LAK on r²SCAN geometries gives a Ga atom (bonded to 5 O; 2.93 Å from the defect) at an O vacancy holding one H (charge -1; as H on metal; the missing O was bonded to 2 Ga and 1 Zn; nearest metals Ga at 1.6 Å, Zn at 1.7 Å, Ga at 2.1 Å, Ga at 3.1 Å and Zn at 3.5 Å) in InGaZnO4 (amorphous, quench rate = 3 K/ps) (remark: such values missed their lab check; a learned potential made the glass; it may ionize in a larger cell; metals trap two of the electrons, and in HSE06 such forms are almost never as stable as charge +1) a quadrupole coupling C_Q of ⁷¹Ga of -19.1 MHz.